Calculated properties

| formula | symmetry | case | theory | remark | result | experimental value |
|---|---|---|---|---|---|---|
| Ag | Fm-3m | - | DFT (PBE) | - | elastic constant C44 42.37 GPa | C44 = 46.1 GPa (fcc, 298 K) |
| Mg<sub>3</sub>FeF<sub>8</sub> | Cmmm | [010], [100] shear strain component = +3.6% | MACE-MPA-0 (machine-learned potential) | - | energy relative to the unstrained cell 1.116 meV/atom; shear stress 0.841 GPa | - |
| Sc<sub>5</sub>InN<sub>6</sub> | C2/m | (001) in-plane biaxial strain of +1% | DFT (PBEsol) | - | hole mass (harmonic mean over directions) 0.535 m_e; energy relative to the unstrained cell 2.863 meV/atom; mean in-plane stress, positive in tension 4.016 GPa | - |
| SnZn<sub>2</sub>O<sub>3</sub> | P3m1 | - | DFT (PBEsol) | - | formation energy -1.25 eV/atom | - |
| GaSc<sub>3</sub>O<sub>6</sub> | R-3 | - | DFT (PBE) | without LO-TO splitting | highest zone-center phonon 624 cm-1 | - |
| Sc<sub>2</sub>InGa<sub>3</sub>N<sub>6</sub> | Amm2 | - | DFT (PBE) | - | volume 11.0 Å³/atom | - |
| α-MnTe | P63/mmc | -0.5% uniaxial strain along [1-100] | DFT (PBEsol) | doubtful | density of states within about 0.2 eV of the Fermi level 0.197 states/eV per atom | - |
| BaLiAgGeSe<sub>4</sub> | I-4 | +3% uniaxial deformation along [001] | DFT (PBEsol) | - | lattice constant a 6.947 Å; lattice constant c 8.521 Å; density 5.174 g/cm³; mean distance to the nearest neighbour 2.547 Å; shortest distance from Se to its first shell of neighbours 2.366 Å; longest distance from Se to its first shell of neighbours 2.659 Å | - |